Calculated properties

MgV2O4 in I41/amd, Pd substituting for V, 1 in 8
functional: HISS
total magnetic moment per cell: 1 μB
maximum spin magnetic moment on a single atom: 1.675 μB

Hf2TiSnS8 in P3m1, neutral S vacancy (site 4 of 8), 36-atom cell
functional: r2SCAN+D3(BJ)
total magnetic moment per cell: 1.955 μB
maximum spin magnetic moment on a single atom: 0.534 μB

ZnN6 in C2, no. 5, Bi_Zn defect, 1 out of 6
functional: PBEsol
total magnetic moment per cell: 1 μB
maximum spin magnetic moment on a single atom: 0.213 μB

ZnSi3O7 in Cc, no. 9, B_Si defect (site 2 of 3), 1 out of 12
functional: r2SCAN
total magnetic moment per cell: 1 μB
maximum spin magnetic moment on a single atom: 0.125 μB

ferric oxide in R-3c, no. 167, Ti_Fe defect, 1 out of 16
functional: HSEsol
total magnetic moment per cell: 54 μB
maximum spin magnetic moment on a single atom: 4.108 μB

β′-molybdenum trioxide, Rh_Mo defect (site 2 of 2), 1 out of 8
functional: PBEsol+SOC
total magnetic moment per cell: 2.981 μB
maximum spin magnetic moment on a single atom: 1.073 μB
max. abs. orbital moment on a single atom: 0.019 μB

Ti4Cr2C3N3 in P3m1, no. 156, Cl_C defect (site 3 of 3), 1 out of 12
functional: HISS
remark: doubtful: the cells may be in different spin or electronic states, so their differences needn't come from the stated change
total magnetic moment per cell: 18.58 μB

Li2Cu2TeO6 in C2/m, no. 12, neutral Cu_Li defect, 33 atoms/cell
functional: r2SCAN+D3(BJ)-ATM
total magnetic moment per cell: 0.000 μB
maximum spin magnetic moment on a single atom: 0.651 μB

LaAlB2O6 in R-3, no. 148, Ca_La defect, 1 out of 4
functional: r2SCAN+D3(BJ)
total magnetic moment per cell: 1 μB
maximum spin magnetic moment on a single atom: 0.048 μB

CsTlBr2 in R-3m, no. 166, S_Br defect, 1 out of 14
functional: r2SCAN+rVV10
total magnetic moment per cell: 1 μB
maximum spin magnetic moment on a single atom: 0.489 μB

alpha-Sr2VO4 in I4/mmm, no. 139, K_V defect, 1 out of 5
functional: HSE06
total magnetic moment per cell: 1 μB
maximum spin magnetic moment on a single atom: 0.648 μB

thallium tetracyanoborate in C2/c, no. 15, P_C defect, 1 out of 16
functional: GAM
total magnetic moment per cell: 1 μB
maximum spin magnetic moment on a single atom: 0.403 μB

Ba3HfSn2O9 in P-3m1, no. 164, Bi_Sn defect, 16.7% Bi doping
functional: r2SCAN+D3(BJ)-ATM
total magnetic moment per cell: 0.926 μB
maximum spin magnetic moment on a single atom: 0.160 μB

trigonal lithium niobate, In_Nb defect, 1 out of 8
functional: r2SCAN
total magnetic moment per cell: 2 μB
maximum spin magnetic moment on a single atom: 0.518 μB

La3ScO6 in Amm2, no. 38, F_O defect (next to 2 Sc), 1 out of 18
functional: DSH
total magnetic moment per cell: 1 μB
maximum spin magnetic moment on a single atom: 0.100 μB

InGaZnO4 in R3m, Fe substituting for Zn, 1 in 4
functional: mBEEF
remark: doubtful: the moment doesn't fit the electron count, so bands are partly filled on this k-mesh
total magnetic moment per cell: 4.33 μB
maximum spin magnetic moment on a single atom: 3.797 μB

CsHg2GaTe4 in I222, no. 23, P_Te defect, 1 out of 16
functional: PBEsol
total magnetic moment per cell: 1 μB
maximum spin magnetic moment on a single atom: 0.405 μB

InAl3N3P in Pm, neutral Al vacancy (site 1 of 3), 32-atom cell
functional: PBEsol+SOC
total magnetic moment per cell: 1 μB
maximum spin magnetic moment on a single atom: 0.402 μB
max. abs. orbital moment on a single atom: 0.000 μB

manganese telluride in I-4m2, no. 119, Bi_Te defect, 1 out of 16
functional: TASK
remark: doubtful
total magnetic moment per cell: 1 μB

Cs2Sr2AsBi in P4mm, no. 99, neutral V_As defect, 24 atoms/cell
functional: r2SCAN
total magnetic moment per cell: 1 μB
maximum spin magnetic moment on a single atom: 0.054 μB

SrHOI in P6_3mc, no. 186, Te_I defect, 1 out of 8
functional: PBEsol
remark: doubtful: the moment doesn't fit the electron count, so bands are partly filled on this k-mesh
total magnetic moment per cell: 0.778 μB
maximum spin magnetic moment on a single atom: 0.402 μB

Sc3In2GaN6 in P-3m1, C substituting for N (next to 3 Ga and 3 In), 1 in 18
functional: r2SCAN+D3(BJ)
total magnetic moment per cell: 1 μB
maximum spin magnetic moment on a single atom: 0.350 μB

Na2NiPbO4 in P2/m, no. 10, neutral V_Na defect (site 1 of 2), 32 atoms/cell
functional: r2SCAN+rVV10
total magnetic moment per cell: 7 μB
maximum spin magnetic moment on a single atom: 1.647 μB

MgZn6S7 in R3m, no. 160, N_S defect (site 7 of 7), 1 out of 21
functional: r2SCAN
remark: doubtful: the moment doesn't fit the electron count, so bands are partly filled on this k-mesh
total magnetic moment per cell: 0.590 μB
maximum spin magnetic moment on a single atom: 0.202 μB